First-principles data

formula & space group & system & theory & remark & result \\
\hline
GaAl3P3As & R3m & - & DFT-PBEsol & - & volume 21.0 Å³/atom \\
monoclinic ScGaAl$_{2}$N$_{4}$ (scandium gallium aluminum nitride) & Cm & - & DD-r2SCANH & - & computed band gap 5.15 eV \\
tetragonal intermetallic Ce$_{2}$PdIn$_{8}$ & P4/mmm & +3% uniaxial strain parallel to [100] & DFT-r2SCAN & - & density of states within about 0.4 eV of the Fermi level 0.636 states/eV per atom; spin polarisation near the Fermi level 33.87 %; largest spin moment on one atom 0.913 μB \\
orthorhombic Lu$_{3}$AlO$_{6}$ (lutetium aluminum oxide) & Cmc2$_{1}$ & - & DFT-PBEsol & - & volume 12.2 Å³/atom \\
rhombohedral SrLa$_{2}$SnO$_{6}$ (strontium lanthanum tin oxide) & R$\bar{3}$ & - & DFT-HSE06 & - & computed smallest direct gap 5.875 eV; hole mass (harmonic mean over directions) 1.127 m_e \\
tetragonal Sc$_{2}$MnFeIr$_{2}$Al$_{2}$ & P$\bar{4}$m2 & - & PBEsol+DMFT & - & largest lasting moment of a d shell in the paramagnet 3.088 μB; largest instantaneous moment of a d shell 3.317 μB \\
K2CuCl3 & I4/mmm & - & DFT (LDA) & doubtful: it includes the strain energy of another functional's geometry & formation energy -1.40 eV/atom \\
tetragonal In$_{7}$AsSb$_{6}$ & I$\bar{4}$m2 & - & DFT-HSE06 & - & formation energy -0.24 eV/atom \\